First-principles data

GeSb2O7 (space group C2/c) was studied in the study of doping limits (r²SCAN, against HSE06's band edges), where its p-type doping limit above the valence-band top equals 2.49 eV and its n-type doping limit below the conduction-band bottom equals -0.80 eV.